Rh5Si3 [Pbam] | PBEsol | volume 13.0 A^3/atom
Ti2Nb, (001)-oriented film, thickness ≈ 13 Å, Zr substituted for the outermost Ti | MGGAC | electron work function 3.34 eV
D03 Fe3Ga [Fm-3m], substitutional Hg on the Ga site (Hg_Ga), dopant: Hg, 25% | PBEsol (remark: doubtful: the average over energy may be far from the value at the Fermi level itself, and can even change the other way) | density of states N(E) averaged over approximately E_F ± 0.4 eV 0.970 states/eV per atom | spin polarization ratio near the Fermi energy -33.35 %
GeSe2 [Fdd2], C substituting for Ge (site 1 of 2), 1 in 12 | r²SCAN+rVV10 (remark: doubtful: it includes the strain energy of another functional's geometry) | energy of substitution 3.31 eV